DFT results

Q: What does harmonic transition-state theory on rev-vdW-DF2 give for the reaction SiClF2* → SiClF* + F* on Si-terminated TaSi2(10-12) (remark: this method missed its lab check on barriers; a lower minimum than the products' lies just after the saddle)?
A: The base-10 logarithm of the per-site reverse rate constant in s⁻¹ at 300 °C and unit coverages is 13.1.

Q: What does harmonic transition-state theory on RPBE//rev-vdW-DF2 give for the reaction HCOOH* → HCO* + OH* on Mo(110) precovered with 10.7 O per nm² (1.12 nm² cell) (remark: the layer has a lower arrangement that the search missed; the barrier may be far too high, as the path may not begin at the reactant's lowest pose; counts from the reactant's rearranged layer; the top may be too high, as its layer is in a higher form than the reactant's)?
A: The base-10 logarithm of the per-site reverse rate constant in s⁻¹ at 300 °C and unit coverages is -8.1.